Calculated properties

* TaMnRh$_{2}$ (P4/mmm): TASK density of states within about 0.4 eV of the Fermi level 0.521 states/eV per atom, spin polarisation near the Fermi level -50.72 %, largest spin moment on one atom 3.766 μB
* Ti$_{6}$Ga$_{2}$BC (C2/m): WC density of states within about 0.4 eV of the Fermi level 0.734 states/eV per atom
* Ta$_{2}$NbN$_{3}$ (Amm2): HISS density of states within about 0.4 eV of the Fermi level 0.023 states/eV per atom
* Hf2ZrAu3Ag3Zn3 (Imm2): optPBE-vdW density of states within about 0.4 eV of the Fermi level 0.424 states/eV per atom, energy of mixing from HfAuAgZn and ZrAuAgZn in the F-43m structure -0.485 meV/atom